Simulation summary

With MACE-MPA-0 (machine-learned potential), we obtain for Zr₆Ni₂LiCu₃Al₆ (space group P6̄) a G_VRH of 52.83 GPa, an E_Hill of 137.1 GPa, a highest Γ-point phonon frequency of the simulation cell of 417.2 cm^-1, a Zr₃NiCu₂Al₃–Zr₃NiLi₂Al₃ mixing energy (P6̄2m endmembers as reference) of 1.732 meV atom⁻¹, a Poisson's ratio from the Hill-averaged bulk and shear moduli of 0.298 and an aggregate compressional wave velocity VP of 5.658 km s⁻¹. Calculations on MgAl₂GeN₄ (space group I4̄2m) with DFT (PBEsol) yield a G_VRH of 98.64 GPa, an E_Hill of 250.1 GPa, a single-crystal elastic constant C11 of 262.6 GPa, a single-crystal elastic constant C12 of 129.5 GPa and a single-crystal elastic constant C13 of 149.9 GPa. With MACE-MPA-0+D3(BJ) (machine-learned potential), we obtain for BaSrO2 (space group P4/mmm) a G_VRH of 45.50 GPa, an E_Hill of 114.4 GPa, a single-crystal elastic constant C11 of 136.2 GPa, a single-crystal elastic constant C12 of 55.91 GPa, a single-crystal elastic constant C13 of 42.63 GPa and a single-crystal elastic constant C33 of 152.7 GPa. With PET-MAD-S 1.6 (machine-learned potential), we obtain for ordered Hf₀.₅Zr₁.₅Pd (space group P4mm) a G_VRH of 32.83 GPa, an E_Hill of 89.06 GPa, a single-crystal elastic constant C11 of 139.6 GPa, a single-crystal elastic constant C12 of 86.33 GPa, a single-crystal elastic constant C13 of 94.93 GPa and a single-crystal elastic constant C33 of 107.4 GPa. Calculations on In₄AgAu₃As₈ (space group P1̄) with PET-MAD-S 1.6 (machine-learned potential) (remark: doubtful: it relaxed to a cell whose proportions differ from the given one's by over 8%) yield a G_VRH of 21.51 GPa, an E_Hill of 55.86 GPa, a highest Γ-point phonon frequency of the simulation cell of 247.6 cm^-1, an InAuAs₂–InAgAs₂ mixing energy (C2/m endmembers as reference) of -2.740 meV atom⁻¹, a Poisson's ratio from the Hill-averaged bulk and shear moduli of 0.298 and an aggregate compressional wave velocity VP of 3.051 km s⁻¹. Calculations on Ni₂AgCuIn₂ (space group P3m1) with MACE-MPA-0 (machine-learned potential) yield a G_VRH of 18.58 GPa, an E_Hill of 52.81 GPa, a single-crystal elastic constant C11 of 175.6 GPa, a single-crystal elastic constant C12 of 94.08 GPa, a single-crystal elastic constant C13 of 74.57 GPa and a single-crystal elastic constant C33 of 164.9 GPa. With r2SCAN meta-GGA, we obtain for YAgSSe (space group P2₁) a G_VRH of 30.34 GPa, an E_Hill of 78.85 GPa, a Poisson's ratio from the Hill-averaged bulk and shear moduli of 0.299, an aggregate compressional wave velocity VP of 4.387 km s⁻¹, a vt (polycrystal) of 2.348 km s⁻¹ and a θD from elastic constants of 273.7 K. Calculations on CrCo₄Rh₄ (space group Cm) with MACE-MPA-0 (machine-learned potential) yield a G_VRH of 116.2 GPa, an E_Hill of 295.5 GPa, a highest Γ-point phonon frequency of the simulation cell of 216.3 cm^-1, a CrRh₈–CrCo₈ mixing energy (I4/mmm endmembers as reference) of 49.24 meV atom⁻¹, a Poisson's ratio from the Hill-averaged bulk and shear moduli of 0.271 and an aggregate compressional wave velocity VP of 6.030 km s⁻¹. With PET-MAD-S 1.6 (machine-learned potential), we obtain for Sc₄TaS₂ (space group Cmcm) a G_VRH of 47.77 GPa, an E_Hill of 120.0 GPa, a highest Γ-point phonon frequency of the simulation cell of 350.9 cm^-1, a Poisson's ratio from the Hill-averaged bulk and shear moduli of 0.256, an aggregate compressional wave velocity VP of 5.405 km s⁻¹ and a vt (polycrystal) of 3.096 km s⁻¹. With PET-OMAD-S (machine-learned potential), we obtain for Mg2Hg2TeSe3 (space group Pm) a G_VRH of 12.76 GPa, an E_Hill of 34.93 GPa, a highest Γ-point phonon frequency of the simulation cell of 282.2 cm^-1, a MgHgTe₂–MgHgSe₂ mixing energy (Pmn21 endmembers as reference) of 24.75 meV atom⁻¹, a Poisson's ratio from the Hill-averaged bulk and shear moduli of 0.368 and an aggregate compressional wave velocity VP of 3.241 km s⁻¹. Calculations on CuInS₂ (space group Pnma) with DFT (PBEsol) yield a G_VRH of 28.88 GPa, an E_Hill of 77.20 GPa, a Poisson's ratio from the Hill-averaged bulk and shear moduli of 0.336, an aggregate compressional wave velocity VP of 4.722 km s⁻¹ and a vt (polycrystal) of 2.345 km s⁻¹. With GAM, we obtain for Mg₆SSe₅ (space group C2/m) a G_VRH of 36.27 GPa, an E_Hill of 89.20 GPa, a Poisson's ratio from the Hill-averaged bulk and shear moduli of 0.230, an aggregate compressional wave velocity VP of 5.222 km s⁻¹ and a vt (polycrystal) of 3.093 km s⁻¹. Calculations on Ga₂Al₂NP₃ (space group P3m1) with SevenNet-l3i5+D3(BJ) (machine-learned potential) yield a G_VRH of 32.04 GPa, an E_Hill of 86.06 GPa, a single-crystal elastic constant C11 of 125.2 GPa, a single-crystal elastic constant C12 of 81.87 GPa, a single-crystal elastic constant C13 of 54.76 GPa and a single-crystal elastic constant C33 of 195.1 GPa. Calculations on MnIr2Al3 (space group P4/mmm) with SevenNet-l3i5 (machine-learned potential) yield a G_VRH of 42.79 GPa, an E_Hill of 115.8 GPa, a single-crystal elastic constant C11 of 187.4 GPa, a single-crystal elastic constant C12 of 172.9 GPa, a single-crystal elastic constant C13 of 112.7 GPa and a single-crystal elastic constant C33 of 119.7 GPa. Calculations on TiMo2 (space group P-3m1) with EAM (force field) yield a G_VRH of 85.44 GPa, an E_Hill of 220.8 GPa, a single-crystal elastic constant C11 of 303.5 GPa, a single-crystal elastic constant C12 of 116.6 GPa, a single-crystal elastic constant C13 of 109.7 GPa and a single-crystal elastic constant C33 of 317.1 GPa. Calculations on YCo2Ni2Sn6 (space group Fmm2) with MACE-MPA-0 (machine-learned potential) yield a G_VRH of 40.22 GPa, an E_Hill of 105.3 GPa, a highest Γ-point phonon frequency of the simulation cell of 231.8 cm^-1, an YCo₄Sn₆–YNi₄Sn₆ mixing energy (I4̄2m endmembers as reference) of -6.923 meV atom⁻¹, a Poisson's ratio from the Hill-averaged bulk and shear moduli of 0.309 and an aggregate compressional wave velocity VP of 4.236 km s⁻¹. Calculations on ordered ZrSe₀.₇₅S₀.₂₅ (space group I4mm) with MACE-MPA-0 (machine-learned potential) yield a G_VRH of 40.66 GPa, an E_Hill of 100.4 GPa, a highest Γ-point phonon frequency of the simulation cell of 218.8 cm^-1, a ZrS–ZrSe mixing energy (P4/nmm endmembers as reference) of 12.92 meV atom⁻¹, a Poisson's ratio from the Hill-averaged bulk and shear moduli of 0.235 and an aggregate compressional wave velocity VP of 4.292 km s⁻¹. With PET-OMat-S (machine-learned potential), we obtain for MgCdZnSe₃ (space group Imm2) a G_VRH of 18.96 GPa, an E_Hill of 50.21 GPa, a Poisson's ratio from the Hill-averaged bulk and shear moduli of 0.324, an aggregate compressional wave velocity VP of 4.005 km s⁻¹, a vt (polycrystal) of 2.042 km s⁻¹ and a θD from elastic constants of 227.9 K. Calculations on ZrPdHg₂ (space group P4/mmm) with MACE-MPA-0 (machine-learned potential) (remark: doubtful: it relaxed to a cell whose proportions differ from the given one's by over 8%) yield a G_VRH of 23.75 GPa, an E_Hill of 65.78 GPa, a single-crystal elastic constant C11 of 111.4 GPa, a single-crystal elastic constant C12 of 93.95 GPa, a single-crystal elastic constant C13 of 81.30 GPa and a single-crystal elastic constant C33 of 120.9 GPa. Calculations on Cd2Zn2Hg2S3Se3 (space group Cm) with Stillinger-Weber (force field) yield a G_VRH of 28.12 GPa, an E_Hill of 73.40 GPa, a highest Γ-point phonon frequency of the simulation cell of 416.8 cm^-1, a Cd₂Hg₄S₃Se₃–Cd₂Zn₄S₃Se₃ mixing energy (Cm endmembers as reference) of 7.850 meV atom⁻¹, a Poisson's ratio from the Hill-averaged bulk and shear moduli of 0.305 and an aggregate compressional wave velocity VP of 4.047 km s⁻¹. With SevenNet-l3i5 (machine-learned potential), we obtain for Sc₄FeTe (space group C2/c) a G_VRH of 20.98 GPa, an E_Hill of 56.62 GPa, a Poisson's ratio from the Hill-averaged bulk and shear moduli of 0.349, an aggregate compressional wave velocity VP of 4.406 km s⁻¹, a vt (polycrystal) of 2.120 km s⁻¹ and a θD from elastic constants of 255.1 K. Calculations on Cs₄K₄Te₃Se (space group I4mm) with PET-OMat-S (machine-learned potential) yield a G_VRH of 4.62 GPa, an E_Hill of 12.28 GPa, a highest Γ-point phonon frequency of the simulation cell of 142.1 cm^-1, a CsKSe–CsKTe mixing energy (P4/nmm endmembers as reference) of 4.840 meV atom⁻¹, a Poisson's ratio from the Hill-averaged bulk and shear moduli of 0.328 and an aggregate compressional wave velocity VP of 2.315 km s⁻¹. With Stillinger-Weber (force field), we obtain for ZnHg₂Se₂Te (space group P1) a G_VRH of 21.17 GPa, an E_Hill of 56.32 GPa, a highest Γ-point phonon frequency of the simulation cell of 303.4 cm^-1, a Hg₃Se₂Te–Zn₃Se₂Te mixing energy (P31m endmembers as reference) of 5.103 meV atom⁻¹, a Poisson's ratio from the Hill-averaged bulk and shear moduli of 0.330 and an aggregate compressional wave velocity VP of 3.356 km s⁻¹. Calculations on Lu4Zr3O12 (space group P1) with DFT (PBEsol) yield a G_VRH of 78.84 GPa, an E_Hill of 206.9 GPa and a Poisson's ratio from the Hill-averaged bulk and shear moduli of 0.312. Calculations on HfV6Sn6 (space group P6/mmm) with PET-MAD-S 1.6 (machine-learned potential) yield a G_VRH of 75.84 GPa, an E_Hill of 186.3 GPa, a single-crystal elastic constant C11 of 244.6 GPa, a single-crystal elastic constant C12 of 88.89 GPa, a single-crystal elastic constant C13 of 47.45 GPa and a single-crystal elastic constant C33 of 188.8 GPa. Calculations on BaZnSeS (space group P2/m) with MACE-MPA-0 (machine-learned potential) yield a G_VRH of 11.07 GPa, an E_Hill of 28.61 GPa, a highest Γ-point phonon frequency of the simulation cell of 263.1 cm^-1, a BaZnSe₂–BaZnS₂ mixing energy (P42/m endmembers as reference) of 0.336 meV atom⁻¹, a Poisson's ratio from the Hill-averaged bulk and shear moduli of 0.292 and an aggregate compressional wave velocity VP of 3.180 km s⁻¹. With PET-OMAD-S (machine-learned potential), we obtain for Al₂B₂N₃As (space group Cm) (remark: doubtful: the cell is unstable against strain in DFT) a G_VRH of 47.04 GPa, an E_Hill of 123.9 GPa, a Poisson's ratio from the Hill-averaged bulk and shear moduli of 0.317, an aggregate compressional wave velocity VP of 7.293 km s⁻¹, a vt (polycrystal) of 3.773 km s⁻¹ and a θD from elastic constants of 547.8 K. With MACE-MPA-0 (machine-learned potential), we obtain for SrCaMg₈Ge₆ (space group I4/mmm) a G_VRH of 26.18 GPa, an E_Hill of 66.36 GPa, a highest Γ-point phonon frequency of the simulation cell of 264.0 cm^-1, a SrMg₄Ge₃–CaMg₄Ge₃ mixing energy (P4/mmm endmembers as reference) of 0.747 meV atom⁻¹, a Poisson's ratio from the Hill-averaged bulk and shear moduli of 0.267 and an aggregate compressional wave velocity VP of 4.863 km s⁻¹. Calculations on Ag₂AlGaSTe₃ (space group P1) with PET-OMAD-S (machine-learned potential) yield a G_VRH of 17.75 GPa, an E_Hill of 47.46 GPa, a highest Γ-point phonon frequency of the simulation cell of 388.6 cm^-1, an Ag₂Ga₂STe₃–Ag₂Al₂STe₃ mixing energy (C2 endmembers as reference) of 0.607 meV atom⁻¹, a Poisson's ratio from the Hill-averaged bulk and shear moduli of 0.337 and an aggregate compressional wave velocity VP of 3.620 km s⁻¹. With PET-MAD-S 1.6+D3(BJ) (machine-learned potential), we obtain for Zn₃CdSn₄As₆Sb₂ (space group P1) a G_VRH of 27.90 GPa, an E_Hill of 71.67 GPa, a highest Γ-point phonon frequency of the simulation cell of 237.1 cm^-1, a Cd₂Sn₂As₃Sb–Zn₂Sn₂As₃Sb mixing energy (C2 endmembers as reference) of 5.797 meV atom⁻¹, a Poisson's ratio from the Hill-averaged bulk and shear moduli of 0.284 and an aggregate compressional wave velocity VP of 4.041 km s⁻¹. Calculations on Ag₂CdGeTe₃S (space group P1) with PET-OMat-S (machine-learned potential) yield a G_VRH of 13.03 GPa, an E_Hill of 35.21 GPa, a highest Γ-point phonon frequency of the simulation cell of 300.6 cm^-1, an Ag₂CdGeTe₄–Ag₂CdGeS₄ mixing energy (I4̄ endmembers as reference) of 15.22 meV atom⁻¹, a Poisson's ratio from the Hill-averaged bulk and shear moduli of 0.351 and an aggregate compressional wave velocity VP of 3.202 km s⁻¹. Calculations on In₂GaAlSe₆ (space group C2/c) with SevenNet-0+D3(BJ) (machine-learned potential) yield a G_VRH of 15.29 GPa, an E_Hill of 40.26 GPa, a Poisson's ratio from the Hill-averaged bulk and shear moduli of 0.317, an aggregate compressional wave velocity VP of 3.284 km s⁻¹, a vt (polycrystal) of 1.700 km s⁻¹ and a θD from elastic constants of 193.5 K.